Ga8Bi3Sb5 in #6 / r²SCAN+rVV10 / magnetic moment: 0.0 μ_B/atom
MgAl3Si6 in Pmma / r2SCAN / magnetic moment: 0.0 μ_B/atom
Nb2In7N in #166 / PBEsol / magnetic moment: 0.0 μ_B/atom
GaAs / r²SCAN+rVV10 / magnetic moment: 0.0 μ_B/atom
Si2Te3 in #15 / HSE06 / magnetic moment: 0.0 μ_B/atom
CaBeAlCN in #156 / r2SCAN / magnetic moment: 0.0 μ_B/atom
CuGaGe2N4 in #82 / r²SCAN+rVV10 / magnetic moment: 0.0 μ_B/atom
TlCuO2 in #63 / r²SCAN+U / magnetic moment: 0.0 μ_B/atom